First-principles data

Within r2SCAN, an H atom (neighbours Ga at 1.55 Å (which has 3 O); nearest O at 2.58 and 2.61 Å) at an O vacancy holding one H (charge -1; as H on metal; the missing O was bonded to 1 In, 1 Ga and 2 Zn; nearest metals Ga at 2.0 Å, In at 2.1 Å, Zn at 2.3 Å, Zn at 2.4 Å and In at 3.6 Å) in amorphous InGaZnO4 (remark: such values missed their lab check, which had only other elements; a learned potential made the glass; it may ionize in a larger cell; metals trap two of the electrons, and in HSE06 such forms are almost never as stable as charge +1) is found to have a nuclear quadrupole coupling constant C_Q of ²H of 0.075 MHz and an asymmetry parameter of the nuclear quadrupole interaction of 0.14.